Calculated properties

| formula | symmetry | theory | V/N [Å³/atom] |
|---|---|---|---|
| trigonal MgZn5Se4Te2 | P31m | AM05 | 25 |
| rhombohedral LiAuH2 (lithium gold hydride) | R-3m | HSE06 | 11 |